First-principles data

| formula | system | method | remark | adsorption energy penalty vs. the clean surface (positive = weaker binding) [eV] |
|---|---|---|---|---|
| Al(CH3)3 adsorbed on Al-terminated θ-CuAl2(001) precovered with 3.8 (Cp) per nm² | 1.83 nm² cell | optB88-vdW//rev-vdW-DF2 | the same calculation in rev-vdW-DF2 missed its lab check on clean surfaces; the surface itself rearranges; the search may have missed a lower arrangement of the layer; the clean surface's cell may differ in width; it binds differently on the clean surface | 0.05 |
| H2O adsorbed on Rh(111) precovered with 1.9 (MeCp) per nm² | 1.57 nm² cell | RPBE//rev-vdW-DF2 | the same calculation in rev-vdW-DF2 missed its lab check on clean surfaces; the clean surface's cell may differ in width; it binds differently on the clean surface | -0.03 |